| compound | system | functional | remark | Φ_coated − Φ_uncoated [eV] |
|---|---|---|---|---|
| Au(111) (clean surface) | ordered monolayer of the alcohol C8H18O (R-OH → RO* + ½ H2, R = octyl), 5.49 molecules per nm², 2 per cell | rev-vdW-DF2 | this kind of calculation missed its lab check; such changes were mostly too negative; without the herringbone reconstruction | -0.75 |
| bare Ni(111) | ordered monolayer of the amine C8H19N (R-NH2 → RNH2*, R = octyl), 4.81 molecules per nm², 1 per cell | r2SCAN+rVV10 on rev-vdW-DF2 geometries | this kind of calculation missed its lab check; such changes were mostly too negative | -3.02 |